10H-SiC [P3m1], pressure: 16 GPa by DFT-r2SCAN => lowest optical phonon at the zone centre (negative if imaginary) 95.01 cm⁻¹, mean electronic relative permittivity 6.473, long-wavelength refractive index (mean over directions) 2.544, birefringence (extraordinary less ordinary index) 0.045; vs experimental value: SiC (3C, F-43m) at ambient pressure: electronic permittivity 6.52 (300 K); SiC (4H, P63mc) at ambient pressure: refractive index 2.712; SiC (hexagonal (synthetic moissanite), P63mc) at ambient pressure: size of the birefringence 0.043 (single crystal, at 589 nm)
KNa2VO4 [I-42m], pressure: 5 GPa by DFT-r2SCAN => lowest optical phonon at the zone centre (negative if imaginary) 146.4 cm⁻¹
CaAuAl6 [P4/mmm] by DFT-r2SCAN => density 4.192 g/cm³, mean distance to the nearest neighbour 2.679 Å, lattice constant a 4.250 Å, lattice constant c 8.750 Å, mean distance from the Au site to its 8 nearest neighbours 2.607 Å
ilmenite CdSnO3 [R-3], -2.4% (10-10) biaxial strain by DFT-r2SCAN => lattice constant c 14.66 Å, density 7.320 g/cm³, mean distance to the nearest neighbour 2.069 Å, shortest distance from Cd to its first shell of neighbours 2.191 Å, longest distance from Cd to its first shell of neighbours 2.492 Å, strain normal to the (10-10) plane 2.244 %; vs experimental value: unstrained CdSnO3 (ilmenite, R-3): a = 5.454, c = 14.968 Å; unstrained CdSnO3 (perovskite type, Pnma): density 7.615 g/cm³ (X-ray cell volume)
ordered CaCuP0.5As0.5 [P-6m2], uniaxially strained by +1.6% along [1-100] by MACE-MPA-0 (machine-learned potential) => energy relative to the unstrained cell 1.931 meV/atom, uniaxial stress, positive in tension 1.975 GPa
YCuSnSe2S [Cc], +2.4% (100) biaxial strain by DFT-r2SCAN => lowest optical phonon at the zone centre (negative if imaginary) 47.39 cm⁻¹, mean electronic relative permittivity 8.498, long-wavelength refractive index (mean over directions) 2.915
BeZnGe2N4 [I-4], pressure: 3 GPa by BEEF-vdW => volume 10.4 Å³/atom
Ti2VNi [P4/mmm] by DFT-HSE06 => energy of formation -0.16 eV/atom
MgLaCu2 [Fm-3m], +3.6% biaxial strain in the (111) plane, other dimensions held by r2SCAN-L => calculated band gap 0.00 eV
VSe2 [R-3m] by rVV10 => lowest optical phonon at the zone centre (negative if imaginary) 133.0 cm⁻¹
RbLi2F3 [I4/mmm] by PET-MAD-S 1.6 (machine-learned potential) => shear modulus (Hill average) 21.29 GPa, Young's modulus (Hill average) 56.09 GPa, elastic constant C11 82.10 GPa, elastic constant C12 76.75 GPa, elastic constant C13 14.18 GPa, elastic constant C33 94.52 GPa
FePt2Ni [P4/mmm], ε = -2.25% along [001], all other strain components zero by DFT-r2SCAN => mean distance to the nearest neighbour 2.623 Å, shortest distance from Ni to its first shell of neighbours 2.623 Å, longest distance from Ni to its first shell of neighbours 2.726 Å
ordered BeS0.5Se0.5 [I-42d] by DFT-HSE06 => calculated band gap 3.71 eV
ordered Sr0.25Ba0.75S [R-3m], with the lattice vectors of SrPb3S4 by DD-RSH-CAM => calculated band gap 3.40 eV
Sr4TiSnO8 [C2/m] by rigid-ion Morse (force field) (remark: doubtful) => volume 14.4 Å³/atom
ordered Mg0.4Hg0.6Se0.2Te0.8 [R3m], with the lattice vectors of Mg2Hg3STe4 by DFT-r2SCAN (remark: without LO-TO splitting) => top optical phonon 272 cm-1